Calculated properties

MgZrPtAg (F-43m, no. 216), substitutional hafnium on the zirconium site, 1 in every 8 substituted
functional: PET-OMat-S (machine-learned potential)
substitution energy: 0.06 eV

(101)-oriented Ta6Mo surface (I4/mmm, no. 139), thickness t = 9.6 Å
functional: HSE
work function: 3.68 eV

Pd4Au3In2 (C2/m, no. 12)
functional: r²SCAN
lattice constant a: 8.488 Å
lattice constant b: 4.228 Å
lattice constant c: 8.577 Å

Ga7PAs2Sb4 (Imm2, no. 44)
functional: HSE
theoretical widest gap near the Fermi level: 0.817 eV
theoretical gap between filled and empty levels: 0.817 eV

HfTi5N4O6 (Cm, no. 8)
functional: WC
theoretical widest gap near the Fermi level: 1.636 eV
theoretical gap between filled and empty levels: 1.636 eV

Zn2HgS3 (Cmc2_1, no. 36)
functional: Stillinger-Weber (force field)
volume: 21.4 Å³ per atom

NpAsSe (P4/nmm, no. 129), neutral arsenic vacancy, supercell size: 24 atoms
functional: GGA-PBEsol
remark: doubtful
net spin moment of the cell: 29.77 μB

Hg2Zn3S4Se (Cm, no. 8), substitutional chlorine on the sulfur site (site 3 of 4), 1 in every 20 substituted
functional: HSE
substitution energy: 0.63 eV

Bi3SbS3Te3 (Cm, no. 8), substitutional arsenic on the sulfur site (next to 3 Bi), 1 in every 9 substituted
functional: PET-OMat-S (machine-learned potential)
remark: doubtful: it includes the strain energy of another functional's geometry
substitution energy: 0.92 eV

BaIrGa6 (P4/mmm), K substituting for Ba, 1 in 4
functional: HSE
density of states within about 0.4 eV of the Fermi level: 0.327 states/eV per atom

Ti2VPd8 (C2/m, no. 12)
functional: GGA-PBEsol
theoretical band gap: 0.00 eV

GaB2P2Sb (P3m1, no. 156), substitutional arsenic on the phosphorus site (next to 3 B and 1 Ga), 1 in every 8 substituted
functional: r²SCAN
lattice constant a: 3.616 Å
lattice constant c: 8.926 Å
mean distance from the doped site to its 4 nearest neighbours: 2.287 Å
change in volume per atom: 1.094 %

(110)-oriented CaLa5 surface (P4/mmm, no. 123), thickness t = 5.1 Å
functional: r²SCAN
work function: 2.75 eV

Ca2MgPt4Ge3 (C222), neutral Pt vacancy (site 2 of 3), 30-atom cell, from the pure elements
functional: r²SCAN+D3(BJ)
defect formation energy: 1.38 eV

Fe7Ir (P4/mmm, no. 123), substitutional ruthenium on the iridium site, 1 in every 4 substituted
functional: TM
density of states within about 0.4 eV of the Fermi level: 0.813 states/eV per atom
spin polarisation near the Fermi level: 25.42 %
net spin moment of the cell: 70.53 μB
largest spin moment on one atom: 2.497 μB

(110)-oriented RuWO5 surface (Pmma, no. 51), thickness t = 6.7 Å
functional: GGA-PBEsol
density of states within about 0.2 eV of the Fermi level: 0.375 states/eV per atom